Computed values

According to DFT-PBEsol, MgHg2Te3 in Cmc21 has a calculated band gap Eg of 0.3 eV.